Calculated properties

rev-vdW-DF2 predicts that the reaction Rh(hfac)(CO)2* + O* → Rh(CF3C(O)CC(CF3)O)(CO)2* + OH* on Rh(211) precovered with 5.6 O per nm² (1.78 nm² cell, hfac: hexafluoroacetylacetonate) has a breaking C-H bond distance at the TS of 1.44 Å, a H–O distance in the transition state, forming bond of 1.27 Å, a ν_imag of the transition state (magnitude, slab frozen) of 1649 1/cm, a Q_ads^TS (Bader, net) of -1.25 e and a ΔZPE‡ (forward) of -0.22 eV.
PBE0-D3(BJ)/SMD//B3LYP-D4 gives Ge-O bond breaking by HF(aq) in GeO₂ modeled as a Ge(OH)₃-OGe(OH)₃ cluster (no further explicit waters, etchant at 1 mol/L, associative path) (remark: this method missed its lab check) a maximum Gibbs energy rise from the reactants or any minimum to a later transition state at 25 °C of 65.8 kJ mol⁻¹ and a decadic logarithm of the Eyring–Polanyi rate per bond in s⁻¹ at 25 °C with etchant at 1 mol dm⁻³ of 1.3.
PBEsol ΔSCF on r2SCAN+rVV10 geometries predicts that a C atom (in C2H6N; bonded to 3 H and N; one of 2 alike) of reacted Hf(NMe2)4 (split into C6H17HfN3 (on N and Si), H (on N) and C2H6N (on Si)) on bare β-Si3N4(10-10) (coverage 0.76 per nm²) (remark: its lab check passed, but had no case like this; other products may be lower) has a binding energy Eb of the carbon 1s level with respect to the vacuum level of the surface without adsorbates (calibrated to one measured line) of 291.50 eV.
LC-ωPBE-D3(BJ)/SMD//B3LYP-D4 predicts that the aqueous cleavage of the Si-O bond of Si(OH)3-OAl(OH)3⁻ (a cluster model of a silicate of Al) by F⁻ (3 further explicit waters, etchant at 1 mol/L, an alternative to the lowest path found, associative path) (remark: this method missed its lab check; continuum solvation is poor at so high a charge; the metal has fewer neighbors than in many solids, so may react far more easily than its film; the metal may hold too few waters; forms with a further bridge, which can be much lower, were left out) has a maximum Gibbs energy rise from the reactants or any minimum to a later transition state at 25 °C of 108.9 kJ mol⁻¹.
G0W0@ωB97X-D3(BJ)//ωB97X-D3(BJ) predicts that gaseous Cr(C2Me2)(CO)4 (name: (2-butyne)tetracarbonylchromium) (remark: not checked against measurements) has a binding energy of occupied level 1 counted down from the HOMO, degenerate levels counted once of 7.5 eV, a binding energy of occupied level 2 counted down from the HOMO, degenerate levels counted once of 8.0 eV, a binding energy of occupied level 3 counted down from the HOMO, degenerate levels counted once of 9.1 eV, a binding energy of occupied level 4 counted down from the HOMO, degenerate levels counted once of 10.3 eV, a binding energy of occupied level 5 counted down from the HOMO, degenerate levels counted once of 10.4 eV and a binding energy of occupied level 6 counted down from the HOMO, degenerate levels counted once of 13.7 eV.
PBEsol ΔSCF on r2SCAN+rVV10 geometries predicts that an F atom (bonded to Si; one of 2 alike) of intact adsorbed SiF2 on α-quartz SiO₂(0001) with a geminal silanol density of 9.7 nm⁻² (coverage 0.70 per nm²) (remark: its lab check passed, but had no case like this) has a binding energy Eb of the fluorine 1s level with respect to the vacuum level of the surface without adsorbates (calibrated to one measured line) of 691.23 eV.
DFT-r2SCAN gives W_Ga with an additional H near the a-SiO₂/a-InGaZnO₄ interface, model 2 (1.8 Å into the amorphous InGaZnO4 from interface 1) (remark: one site in one model; shallow levels aren't counted; the passivant doesn't stay bonded at the defect; includes a wider rearrangement of the stack) a Fermi-level-independent charge state in the band gap of amorphous InGaZnO₄ of 4 e.
PBEsol on HSE06 geometries predicts that a cadmium dopant on a germanium site (Cd_Ge) in rutile germanium dioxide (charge 0, spin 1, about D2h symmetry, nucleus: Cd with 6 O at 2.04 to 2.06 Å, part of the defect and with the most spin) (remark: not a gapped ground state in this method; the isotropic part lacks core polarization) has a ¹¹¹Cd isotropic hyperfine coupling constant of 149 MHz and an axial part (A∥ − a_iso)/2 of the cadmium-111 hyperfine interaction of 3.70 MHz.
PBE0-D3(BJ)//ωB97X-D3(BJ) predicts that the reactant complex of the gas-phase ligand exchange Ti(N(CH3)2)2Cl2 + Al(CH3)3 → Ti(N(CH3)2)(CH3)Cl2 + Al(N(CH3)2)(CH3)2 (singlet) (remark: not checked against measurements) has a 298 K enthalpy referenced to the isolated reactants of -72.6 kJ mol⁻¹.
DFT-r2SCAN gives Pt on Ti's site in Pb2ZrTiO6 [R3m] (remark: this charge state isn't settled) a minimum Pt–O interatomic distance in charge state +4 of 1.97 Å and an off-center distance of the Pt dopant, charge state +4 of 0.11 Å.
DFT-r2SCAN gives an O atom (bonded to 1 Ga and 3 Zn at 1.90 to 2.04 Å) in amorphous In-Ga-Zn-O (In:Ga:Zn = 5:1:6) (defect-free, quenched sample 5) (remark: such values missed their lab check; a learned potential made the glass) an oxygen-17 quadrupolar coupling C_Q of -2.51 MHz and an electric field gradient asymmetry parameter of 0.51.
harmonic transition-state theory on optB88-vdW//rev-vdW-DF2 gives the ligand-loss step in which adsorbed Al(CH₃CH(CH₂)CH₃)(EtCp) sheds its EtCp ring, which stays adsorbed, leaving Al(CH₃CH(CH₂)CH₃)*, on the RuAl(110) surface terminated by both Al and Ru (remark: the same calculation in rev-vdW-DF2 missed its lab check on barriers; an adsorbate's ring lies on the surface, and has nearly left its metal) a lg(k_fwd/s⁻¹) at 200 °C of 11.4, a lg(k_fwd/s⁻¹) at 300 °C of 11.7 and a lg(k_fwd/s⁻¹) at 400 °C of 11.9.
DD-PBE0 on HSE06 geometries gives a magnesium dopant on an aluminum site adjacent to an yttrium dopant on an aluminum site (Mg_Al–Y_Al) in sapphire (alumina) (charge +1, spin 1, about C1 symmetry, nucleus: Al with 6 O at 1.83 to 2.01 Å, 1.88 Å from the atom with the most spin) (remark: the isotropic part lacks core polarization) an isotropic ²⁷Al HFCC of -13.3 MHz and a ²⁷Al anisotropic hyperfine constant b (A∥ = a + 2b) of 0.61 MHz.
RPBE on rescaled r2SCAN geometries predicts that cleavage through a sheet of Ca on Cu sites in the (100) plane of Cu (copper) [Fm3̄m] (3.92 Ca per nm² or 1 per 4 primitive cells of the plane, neutral cell, cut between atomic planes 1.79 Å apart) (remark: not checked against measurements) has a change in work of separation per Ca solute atom vs. the undoped crystal, without surface relaxation of -0.82 eV, a σ_max of the rigid traction–separation curve (estimated at the r²SCAN peak position) of 13.8 GPa and an estimated change in peak cohesive stress (σ_max − σ_max,pure)/σ_max,pure at the r2SCAN peak-traction opening of -24.5 %.
B3LYP-D4/C-PCM predicts that the first transition state in the aqueous cleavage of the Si-O bond of Si(CH2OH)(OH)2-OSiH3 (a cluster model of a low-k film or a silane's monolayer) by HF (3 further explicit waters, etchant at 1 mol/L, associative path; at this point: Si-F forms) has a Si-O bond distance (bond to the leaving group) of 1.679 Å, a magnitude of the imaginary vibrational frequency of 142 1/cm, a silicon–fluorine separation along the forming bond of 2.170 Å and an attack angle relative to the bond to the leaving group of 178 deg.
DFT-r2SCAN gives substitutional gold adjacent to substitutional tin (Au_Si–Sn_Si) in diamond cubic silicon [Fd3̄m] (net spin 2 μB at charge +1 and 1 μB at charge 0) (remark: the spin is unsure; a lower electronic state was found; such barriers missed their lab check, and real ones can be far lower) a Marcus electron-capture barrier, q = +1 of 0.59 eV and a Marcus hole-capture barrier, q = 0 of 0.01 eV.
r2SCAN on r2SCAN+rVV10 geometries gives a C atom (bonded to 3 H and N; one of 6 alike) of intact adsorbed HfCp(NMe2)3 on uncovered (100) face of Si₀.₅Ge₀.₅, reconstructed into asymmetric dimers with primitive (2×2) periodicity (coverage 0.82 per nm²) (remark: one random arrangement of the alloy; partly dissociated, with a bond stretched by over 18%; at best metastable, as a reacted form is lower) a ground-state q_Bader(C) of 0.42 e, a final-state partial charge on C from Bader analysis, including the charge of the core hole of -0.75 e, a number of electrons gained by the adsorbate on core-hole formation from Bader analysis, which overestimates the charge transfer of 0.13 and a range (max − min) of C 1s shifts over like atoms in the initial-state approximation of 0.58 eV.
transition-state theory on r2SCAN+rVV10 with rev-vdW-DF2's prefactor gives an individual antimony atom on otherwise adsorbate-free W₂N(001) with a tetragonal β-Mo₂N-type lattice (remark: this method missed its lab check on barriers; the slab's magnetism may be an artefact; the surface is metastable, as it has a lower form) an adatom hop rate per path along the easy diffusion direction at 25 °C of 4.3e-19 s⁻¹, an adatom hop rate per path along the easy diffusion direction at 100 °C of 7.2e-13 s⁻¹, an adatom hop rate per path along the easy diffusion direction at 250 °C of 9.1e-06 s⁻¹ and an adatom hop rate per path along the easy diffusion direction at 400 °C of 0.079 s⁻¹.
r2SCAN+rVV10 gives an N atom (bonded to 5 Ta of the surface) of adsorbed atomic N on bare Ta(110) surface (coverage 0.81 per nm²) a closest N–Ta contact distance to the surface of 2.02 Å, a distance from N to the farthest surface Ta atom bonded to it of 2.43 Å and a Δz above the uppermost heavy atom of the adsorbate-free surface of 0.3 Å.
ωB97M-V without VV10//ωB97X-D3(BJ) predicts that gaseous BMe3(PMe3) (name: trimethyl(trimethylphosphine)boron) (remark: not checked against measurements) has an α_iso (static, electronic) of 17.7 Å³.
r2SCAN+rVV10 on rescaled PBEsol geometries gives adsorbed atomic H on the (111) surface of Al (aluminum) [Fm3̄m] (unreconstructed, with the B step (close-packed, with a triangular microfacet), on the vicinal (332) surface with terraces 13.1 Å wide, one H per 8.5 Å of step, with H at the step, bonded to 1 Al of the step's edge) (remark: not checked against measurements) an energy relative to the most stable terrace site of -0.23 eV.
DFT-r2SCAN gives a gold dopant on a gallium site (Au_Ga) in ZB gallium arsenide (net spin 1 μB at charge -1 and 0 μB at charge -2) (remark: from an extrapolated curve; such barriers missed their lab check, and real ones can be far lower) a classical barrier for hole capture at charge state -2 (configuration-coordinate diagram) of 0.77 eV.
PBEsol on HSE06 geometries gives an iridium dopant on a zirconium site (Ir_Zr) in monoclinic zirconia (charge 0, spin 1/2, about C1 symmetry, nucleus: Zr with 7 O at 2.05 to 2.26 Å, 3.2 Å from the atom with the most spin) (remark: hardly checked against measurements for such a metal; the isotropic part lacks core polarization) an anisotropic component (A∥ − A_iso)/2 of the ⁹¹Zr hyperfine tensor of -1.80 MHz.
DFT-r2SCAN predicts that P trapped at a vacancy of Zr in ZrSi₂ (zirconium disilicide) [Cmcm] (P next to 2 Si and 5 Zr, one Si atom moved from its own site to a site of Zr) (remark: not checked against measurements) has an interstitial P–vacancy binding energy without zero-point correction (positive = attractive) of 2.41 eV and an E_bind(P_i–vacancy) incl. ZPE (attraction positive) of 2.40 eV.